Ruddlesden–Popper Ba₃Sn₂O₇ by a search for surface states (r2SCAN) => theoretical intrusion of empty surface bands into the bulk gap 0.00 eV, theoretical extent of occupied surface states into the band gap 0.11 eV, theoretical total extent of surface states into the band gap 0.11 eV
beta-TaON (space group P2₁/c) by a search for surface states (r2SCAN) (remark: may differ on a face or cut of like energy) => theoretical intrusion of empty surface bands into the bulk gap 0.00 eV, theoretical extent of occupied surface states into the band gap 0.23 eV, theoretical total extent of surface states into the band gap 0.23 eV
LaZn₂PN₄ (space group I4̄2m) by a search for surface states (r2SCAN) (remark: may differ on a face or cut of like energy) => theoretical intrusion of empty surface bands into the bulk gap 0.74 eV, theoretical extent of occupied surface states into the band gap 0.00 eV, theoretical total extent of surface states into the band gap 0.74 eV
MgSb2O6 (space group P42/mnm) by a search for surface states (r2SCAN) (remark: may differ on a face or cut of like energy) => theoretical intrusion of empty surface bands into the bulk gap 0.28 eV, theoretical extent of occupied surface states into the band gap 0.83 eV, theoretical total extent of surface states into the band gap 1.11 eV
Sr₂Ta₂O₇ (space group Cmcm) by a search for surface states (r2SCAN) => theoretical intrusion of empty surface bands into the bulk gap 0.00 eV, theoretical extent of occupied surface states into the band gap 0.12 eV, theoretical total extent of surface states into the band gap 0.12 eV
Mg₂SnO₄ (space group Pbam) by a search for surface states (r2SCAN) => theoretical intrusion of empty surface bands into the bulk gap 0.00 eV, theoretical extent of occupied surface states into the band gap 0.06 eV, theoretical total extent of surface states into the band gap 0.06 eV
GaAl₂N₃ (space group Cm) by a search for surface states (r2SCAN) => theoretical intrusion of empty surface bands into the bulk gap 0.73 eV, theoretical extent of occupied surface states into the band gap 0.37 eV, theoretical total extent of surface states into the band gap 1.10 eV
stannite CuZn2GaSe4 (space group I-42m) by a search for surface states (r2SCAN) (remark: may differ on a face or cut of like energy) => theoretical intrusion of empty surface bands into the bulk gap 0.00 eV, theoretical extent of occupied surface states into the band gap 0.00 eV, theoretical total extent of surface states into the band gap 0.00 eV
GaAlN2 (space group P3m1) by a search for surface states (r2SCAN) (remark: may differ on a face or cut of like energy) => theoretical intrusion of empty surface bands into the bulk gap 0.51 eV, theoretical extent of occupied surface states into the band gap 0.27 eV, theoretical total extent of surface states into the band gap 0.78 eV
chalcopyrite ZnSiAs₂ by a search for surface states (r2SCAN+rVV10) (remark: may differ on a face or cut of like energy) => theoretical intrusion of empty surface bands into the bulk gap 0.71 eV, theoretical extent of occupied surface states into the band gap 0.00 eV, theoretical total extent of surface states into the band gap 0.71 eV
AgZn₂AlS₄ (space group I4̄2m) by a search for surface states (r2SCAN) (remark: may differ on a face or cut of like energy) => theoretical intrusion of empty surface bands into the bulk gap 0.00 eV, theoretical extent of occupied surface states into the band gap 0.24 eV, theoretical total extent of surface states into the band gap 0.24 eV
wurtzite-stannite Cu₂CdGeS₄ (space group Pmn2₁) by a search for surface states (r2SCAN) => theoretical intrusion of empty surface bands into the bulk gap 0.00 eV, theoretical extent of occupied surface states into the band gap 0.00 eV, theoretical total extent of surface states into the band gap 0.00 eV